First-principles data

## Cu4NiGa3Te8 in P-4
r2SCAN results
E_f: -0.3 eV per atom

## TcSb in P213
r2SCAN results
mean atomic volume: 18 Å^3/atom

## Ag14Sb12O37 in R3
r2SCAN results
mean atomic volume: 13 Å^3/atom

## NaCrF6(101) surface in P-1
r2SCAN+U+rVV10 results
valence band maximum below the vacuum level: 8.7 eV

## CsSiAsTe(310) surface in P-43m
r2SCAN results
γ_surf: 0.1 J/m2

## HfAl4C4 in P-3m1
r2SCANh results
calculated minimum vertical gap between the valence and conduction bands: 1.39 eV
calculated energy gap including spin-orbit interaction: 0.52 eV
mass density: 5.30 g/cc
energy relative to the most stable decomposition products: 15 meV/atom

## HgCd3O4 in I-42m
HSE06 results
calculated electronic band gap: 0.5 eV

## RbKCuP in P21/m
r2SCAN+rVV10 results
magnetic moment per atom: 0.0 μB/atom

## Co3Ru in P-6m2, (0001) surface
RPBE results
RPBE-calculated hydrogen adsorption energy ΔE_H*: -0.43 eV
DFT-RPBE CO adsorption energy: -1.59 eV
ΔE(*H) − ΔE(*CO) (GGA-RPBE): 1.17 eV

## NbB2 in C2/m, (001) surface
r2SCAN results
WF: 6.3 eV
observed: NbB2 (P6/mmm): work function 3.65 eV (probably effective work function, thermionic emission)

## Cd6SnSe8 in F-43m
r2SCAN+rVV10 results
compression modulus: 37 GPa

## CsC4 in R-3m
HSE06 results
calculated electronic band gap: 0.0 eV

## Ti24S25 in C2
r2SCAN, with faces that a learned potential relaxed and DFT didn't results
formation energy of a 5 nm nanoparticle from MLIP-relaxed slabs (no DFT relaxation): -1.450 eV per atom

## BeSiSb2 in I-42d
DD-RSH-CAM with spin-orbit coupling results
calculated difference between the lowest direct and fundamental band gaps (E_dir − E_g) in DD-RSH-CAM: 0.42 eV

## CsAs3O6 in P1
HSE06 results
E_f: -1.4 eV per atom

## FeAl7Mo8O24 in Pm
r2SCAN+U results
mean atomic volume: 12 Å^3/atom

## Co2Ge3SbO12 in Cmm2
r2SCAN+U results
magnetic moment per atom: 0.0 μB/atom

## Sr9Bi2Te6 in C2/m
r2SCAN+rVV10 results
E_f: -1.7 eV per atom

## Ti6Pt7Ge3As4 in R3
r2SCAN results
E_f: -0.9 eV per atom

## Sc3O2Se2 in R-3m
r2SCAN results
mean atomic volume: 16 Å^3/atom

## BeNiAl3BO8 in Pmc21, (110) surface
r2SCAN+U results
γ_surf: 2.0 J/m2

## ScGa7N8 in Cm
a fit to the RPA's screening (on r2SCAN's bands) results
range-separation parameter μ: 1.40 Å⁻¹

## NiGaSn(110) surface in F-43m, spin-paired calculation
r2SCAN results
γ_surf: 1.1 J/m2

## orthorhombic perovskite LaGaO3(112) surface
r2SCAN results
γ_surf: 1.2 J/m2

## RbAgZrSeS2 in Pnma
DD-RSH-CAM with spin-orbit coupling results
calculated difference between the lowest direct and fundamental band gaps (E_dir − E_g) in DD-RSH-CAM: 0.03 eV

## ScHf4TaO12 in P21212
HSE06 results
mean atomic volume: 12 Å^3/atom

## HgB4O7(110) surface in Pmn21
r2SCAN results
γ_surf: 0.8 J/m2

## YPt5Si in P4/mmm
r2SCAN results
elastic shear modulus: 76 GPa
elastic modulus: 204 GPa

## La2MnO4 in I4/mmm
r2SCAN results
E_f: -3.1 eV per atom

## PdSe in P42/mmc
HSE06 results
calculated electronic band gap: 0.0 eV
observed: PdSe (B34, P42/m): band gap 0.2 eV (polycrystal, thermal gap, n-type)

## CoSc9Ga2Ta3Nb9O48 in P1
r2SCAN results
E_f: -3.1 eV per atom

## Cd2InAsTe2 in Pmn21
r2SCAN+rVV10 results
mean atomic volume: 32 Å^3/atom